Calculated properties

Calculations on cubic Li-Ir-Al compound LiIrAl₂ (Fm3̄m, cubic) (r2SCAN-optimized geometry) with r²SCAN + spin-orbit coupling yield a resistivity–mean free path product, constant-λ approximation of 8.92 ×10⁻¹⁶ Ω m².
Calculations on C54-TiSi₂ (cell axes in order of increasing length a, b, c) with r²SCAN + spin-orbit coupling (remark: not checked against measurements) yield a ρ₀λ product along a (constant mean free path approximation) of 10.7 ×10⁻¹⁶ Ω m², a b-axis ρ₀λ figure of merit in the constant-mean-free-path approximation of 12.1 ×10⁻¹⁶ Ω m², a ρλ along the c axis at constant λ of 14.0 ×10⁻¹⁶ Ω m² and a direction-averaged ρ₀λ product (constant mean free path approximation) of 12.1 ×10⁻¹⁶ Ω m².
With hybrid DFT (HSE06), we obtain for monoclinic zirconium telluride (ZrTe₃) (P2₁/m, monoclinic) (r²SCAN meta-GGA geometry, axes labelled c, a, b from longest to shortest) (remark: without dispersion, so weakly bound layers or chains may lie too far apart) a ρλ product (constant mean free path, from the direction-averaged conductivity) of 58.2 ×10⁻¹⁶ Ω m².
Calculations on orthorhombic ruthenium antimonide (RuSb) (Pnma, orthorhombic) with DFT (r2SCAN) (remark: not checked against measurements) yield a ρ₀λ product along a (constant mean free path approximation) of 15.6 ×10⁻¹⁶ Ω m², a b-axis ρ₀λ figure of merit in the constant-mean-free-path approximation of 9.20 ×10⁻¹⁶ Ω m², a ρλ along the c axis at constant λ of 14.0 ×10⁻¹⁶ Ω m² and a direction-averaged ρ₀λ product (constant mean free path approximation) of 12.3 ×10⁻¹⁶ Ω m².
Calculations on tetragonal barium palladium phosphide (BaPd₂P₄) (I4/mmm, tetragonal) (r2SCAN-optimized geometry) with hybrid DFT (HSE06) yield a ρ₀λ product along a (constant mean free path approximation) of 36.7 ×10⁻¹⁶ Ω m², a ρλ along the c axis at constant λ of 52.0 ×10⁻¹⁶ Ω m² and a ρλ product (constant mean free path, from the direction-averaged conductivity) of 40.7 ×10⁻¹⁶ Ω m².
Calculations on ThCr2Si2-type BaRh2As2 (I4/mmm) (r2SCAN structure) with hybrid DFT (HSE06) yield a ρ₀λ product along a (constant mean free path approximation) of 16.4 ×10⁻¹⁶ Ω m², a ρλ along the c axis at constant λ of 16.8 ×10⁻¹⁶ Ω m² and a ρλ product (constant mean free path, from the direction-averaged conductivity) of 16.6 ×10⁻¹⁶ Ω m².
Calculations on C15 LaOs₂ (r2SCAN-optimized geometry) with r²SCAN + spin-orbit coupling yield a resistivity–mean free path product, constant-λ approximation of 11.7 ×10⁻¹⁶ Ω m².
With LAK, we obtain for tetragonal Ti-Be compound TiBe₁₂ (I4/mmm, tetragonal) (r2SCAN-optimized geometry) a ρ₀λ product along a (constant mean free path approximation) of 16.8 ×10⁻¹⁶ Ω m², a ρλ along the c axis at constant λ of 7.91 ×10⁻¹⁶ Ω m² and a ρλ product (constant mean free path, from the direction-averaged conductivity) of 12.2 ×10⁻¹⁶ Ω m².
Calculations on rhombohedral tin phosphide (SnP₃) (R3̄m, rhombohedral) (r2SCAN-optimized geometry) with DFT (r2SCAN) yield a ρ₀λ product along a (constant mean free path approximation) of 33.8 ×10⁻¹⁶ Ω m², a ρλ along the c axis at constant λ of 19.7 ×10⁻¹⁶ Ω m² and a ρλ product (constant mean free path, from the direction-averaged conductivity) of 27.3 ×10⁻¹⁶ Ω m².
Calculations on AgMo6Te6 (C2/m) (r2SCAN structure, axes b < c < a) with DFT (r2SCAN) (remark: without dispersion, so weakly bound layers or chains may lie too far apart) yield a ρλ product (constant mean free path, from the direction-averaged conductivity) of 72.2 ×10⁻¹⁶ Ω m².
Calculations on LiNi2Sn (Fm-3m) (r2SCAN structure) with DFT (PBEsol) (remark: the lattice has imaginary phonons at 295 K in one or more functionals) yield a resistivity–mean free path product, constant-λ approximation of 7.29 ×10⁻¹⁶ Ω m².
With LAK, we obtain for cubic NiSbS (P2₁3, cubic) (r2SCAN-optimized geometry) a resistivity–mean free path product, constant-λ approximation of 30.9 ×10⁻¹⁶ Ω m².
Calculations on cubic lithium copper silicide (LiCu₂Si) (Fm3̄m, cubic) (r2SCAN-optimized geometry) with DFT (r2SCAN) yield a resistivity–mean free path product, constant-λ approximation of 9.13 ×10⁻¹⁶ Ω m².
Calculations on CaCdGe (P-62m) (r2SCAN structure) with r²SCAN + spin-orbit coupling (remark: its Fermi surface is small, so slight doping could change this greatly) yield a ρ₀λ product along a (constant mean free path approximation) of 337 ×10⁻¹⁶ Ω m², a ρλ along the c axis at constant λ of 215 ×10⁻¹⁶ Ω m² and a ρλ product (constant mean free path, from the direction-averaged conductivity) of 283 ×10⁻¹⁶ Ω m².
With TASK, we obtain for Os2Al3 (I4/mmm) (remark: not checked against measurements) a ρ₀λ product along a (constant mean free path approximation) of 12.3 ×10⁻¹⁶ Ω m², a ρλ along the c axis at constant λ of 44.0 ×10⁻¹⁶ Ω m² and a direction-averaged ρ₀λ product (constant mean free path approximation) of 16.2 ×10⁻¹⁶ Ω m².
With r²SCAN + spin-orbit coupling, we obtain for Sr3Hg2 (P4/mbm) (r2SCAN structure) (remark: a lower, magnetic state may exist) a ρ₀λ product along a (constant mean free path approximation) of 41.2 ×10⁻¹⁶ Ω m², a ρλ along the c axis at constant λ of 24.0 ×10⁻¹⁶ Ω m² and a ρλ product (constant mean free path, from the direction-averaged conductivity) of 33.2 ×10⁻¹⁶ Ω m².